First-principles data

Experimentally, SiO2 (amorphous) has an ionisation energy of 9.4 eV. The (100) surface of alpha-cristobalite SiO2 (P41212) (10.1 Å film) was studied in r2SCAN meta-GGA, where its VBM depth below vacuum equals 7.03 eV.
Within HSE06@PBE, the (10-10) facet of hexagonal ordered Si0.5Sn0.5 (P63mc) (H-passivated thin film, t = 3.7 Å) is found to have a VBM depth below vacuum of 5.23 eV.
A free-standing 2D crystal of rhombohedral SnSb2Te4 (R-3m) (2-layer) was studied in LAK, where its VBM depth below vacuum equals 4.49 eV.
Within DFT (PBE), the (100) facet of tetragonal strontium magnesium tungstate (film thickness 8.3 Å) is found to have a VBM depth below vacuum of 5.41 eV.
Within HSE06@PBE, the (001) facet of rock-salt magnesium sulphide (film thickness 10.4 Å) is found to have a VBM depth below vacuum of 6.24 eV.
The (001) facet of orthorhombic CaI2 (calcium iodide) (Pnnm) (film thickness 9.1 Å) was studied in PBEsol+D3(BJ), where its VBM depth below vacuum equals 6.07 eV.
Within r2SCAN+rVV10, a sheet of W2S3Se (Cm) (3 layers) (remark: doubtful) is found to have a VBM depth below vacuum of 5.72 eV.
The (11-20) facet of trigonal ordered ZnSe0.5Te0.5 (P3m1) (film thickness 6.3 Å) was studied in DFT (PBE), where its VBM depth below vacuum equals 5.65 eV.
Within PBE+D3(BJ), a sheet of Mo4Se7S (R3m) (1 layer) (remark: doubtful) is found to have a VBM depth below vacuum of 5.27 eV.
The (110) facet of antifluorite potassium hexachloroplatinate(IV) (film thickness 13.7 Å) was studied in DFT (PBEsol), where its VBM depth below vacuum equals 6.91 eV.
Experiment gives the (110) surface of InSb (F-43m) an ionisation energy of 4.77 eV (single crystal, (110) face, 300 K, p-type, 5e14 cm-3, photoelectric emission). Within DFT (PBEsol), the (110) surface of zinc-blende InSb (F-43m) (18.4 Å film) is found to have a VBM depth below vacuum of 4.51 eV.
Within r2SCAN+D4, a free-standing 2D crystal of rhombohedral MgIn2Se4 (magnesium indium selenide) (R-3m) (thickness 1 layer) is found to have a VBM depth below vacuum of 5.60 eV.
Within PBE+D3(BJ), a free-standing 2D crystal of ZnAl2P2I2 (remark: doubtful) is found to have a VBM depth below vacuum of 5.10 eV.
Within PBE+D3, the (100) surface of PbSi2C3 (Imm2) (6.5 Å film) is found to have a VBM depth below vacuum of 5.05 eV.
A neutral vacancy on the oxygen sublattice in a sheet of LiOH (lithium hydroxide) (supercell of 24 atoms) was studied in r2SCAN meta-GGA (remark: doubtful), where its VBM depth below vacuum equals 5.21 eV.
Within DFT (PBE), a sheet of PtSe2 is found to have a VBM depth below vacuum of 5.69 eV.